Calculations on interstitial H in amorphous In-Ga-Mg oxide (In:Ga:Mg = 1:1:1) (charge -1, with H bonded to Ga at 1.58 Å, Mg at 2.34 Å, Mg at 2.38 Å, and 2.37 Å from the nearest O) with r2SCAN (remark: a learned potential made the glass; this method's wavenumbers just missed their lab check) yield a maximum harmonic vibrational wavenumber of H of 1838 cm-1 and a Bader atomic charge of H of -0.49 e.
With r2SCAN, we obtain for H_i in a-In-Hf-Zn-O (In:Hf:Zn = 3:1:2) (-1 charge state, H coordinated to one Zn (1.66 Å) and two In (2.03, 2.04 Å), nearest O 2.39 Å from H) (remark: a learned potential made the glass; this method's wavenumbers just missed their lab check) a maximum harmonic vibrational wavenumber of H of 1427 cm-1 and a Bader atomic charge of H of -0.44 e.
With r2SCAN, we obtain for a-Ga-Sn-O (Ga:Sn = 1:1) containing an H_i defect (q = -1, d(H–Ga) = 1.52 Å, d_min(H···O) = 2.31 Å) (remark: a learned potential made the glass; this method's wavenumbers just missed their lab check) a maximum harmonic vibrational wavenumber of H of 2084 cm-1 and a Bader atomic charge of H of -0.39 e.
With r2SCAN, we obtain for an O vacancy holding one H in amorphous Ga-Sn-Zn oxide (Ga:Sn:Zn = 1:2:4) (charge +1, with H bonded to Ga at 1.59 Å, Zn at 1.89 Å, and 2.46 Å from the nearest O) (remark: a learned potential made the glass; this method's wavenumbers just missed their lab check) a maximum harmonic vibrational wavenumber of H of 1884 cm-1 and a Bader atomic charge of H of -0.45 e.
With r2SCAN, we obtain for an O vacancy holding one H in amorphous In-Sn oxide (In:Sn = 5:1) (charge +1, with H bonded to In at 2.01 Å, In at 2.04 Å, and 2.79 Å from the nearest O) (remark: a learned potential made the glass; this method's wavenumbers just missed their lab check) a maximum harmonic vibrational wavenumber of H of 1164 cm-1 and a Bader atomic charge of H of -0.50 e.